Simulation summary

- Co2NbMoS6 (R-3m, #166): r²SCAN+rVV10 magnetic moment per atom 0.0 μB/atom